We ran vdW-DF3-opt2 on Sr substituting for K in K2LiAlH6 [Fm-3m] (1 in 8) (remark: doubtful) and found that its substitution energy is 0.23 eV.

We ran HSE06+D3(BJ) on a two-dimensional crystal of HfPtSe₂Te₂ [#8] (3 monolayers) and found that its computed band gap is 0.34 eV.

We ran PBEsol on a (001) surface slab of InSn₂ (thickness of about 7 Å, with substitution of the outermost Sn by Pb) and found that its computed band gap is 0.00 eV.

We ran PBEsol on a neutral Sr vacancy in Sr4Au3Bi [I4/mmm] (32-atom cell, from the pure elements) and found that its defect formation energy is 1.92 eV.

We ran r²SCAN on a neutral Pd vacancy (site 2 of 5) in CuMnPd₁₄ [#123] (supercell size: 32 atoms) and found that its mean outward shift of the defect site's first shell of neighbours is -0.038 Å and its largest shift of a host atom is 0.044 Å.

When the (11-20) surface of HgZn3S4 [P3m1] (5.8 Å film) is calculated with HSE06, the computed smallest direct gap is 3.086 eV.

When Bi2SSeTe [P21/m] is calculated with rev-vdW-DF2, the energy of formation is -0.35 eV per atom.

When Pb on the Ga site in Al₂GaN₄Y [#6] (1 in every 4 substituted) is calculated with LDA, the net spin moment of the cell is 0.925 μB and the largest spin moment on one atom is 0.147 μB.